Computed values

According to PBEsol, a neutral carbon interstitial (C_i) in Al3ZrHf12 (space group P4/mmm, tetragonal) (32-site supercell) has a D(E) averaged from about 0.4 eV below to about 0.4 eV above EF of 0.922 states/eV per atom.
According to HSE06, Sc10Ge3Te3 (space group P-62m) has a D(E) averaged from about 0.4 eV below to about 0.4 eV above EF of 0.598 states/eV per atom.
At the r²SCAN+rVV10 level, Ta2WMoSe8 (space group P1) shows a D(E) averaged from about 0.4 eV below to about 0.4 eV above EF of 0.456 states/eV per atom.
At the PBEsol level, CuPd6Nb (space group P4/mmm, tetragonal) shows a D(E) averaged from about 0.4 eV below to about 0.4 eV above EF of 0.753 states/eV per atom.